First-principles data

orthorhombic Ca₃Cu₃Ga₈ (Immm) | r2SCAN+rVV10 | net magnetic moment 0.0 μB/atom